Computed values

## t-phase Hf0.5Zr0.5O2 (P42/nmc) with 3.12% Ca (cation-site basis) and 1.56% compensating O vacancies (O-site basis), fully relaxed, single Zr16Hf15CaO63 SQS
r2SCAN+rVV10 results
remark: not checked against measurements
average high-frequency dielectric constant ε∞: 4.88